Computed values

BaRh₂Zn intermetallic (R3̄m, No. 166), (112̄0) surface plane, 6.6 Å film
functional: r²SCAN+SOC
work function: 3.32 eV

CrIr (P4/mmm), (101) surface, 6.4 Å film
functional: WC
remark: doubtful
density of states within about 0.2 eV of the Fermi level: 1.191 states/eV per atom
spin polarisation near the Fermi level: -2.25 %
largest spin moment on one atom: 1.439 μB